{"formula": "ordered MgZnSi₀.₅Ge₀.₅O₄", "sg": "Cm", "xc": "r2SCAN meta-GGA", "volume per atom [Å3/atom]": 11}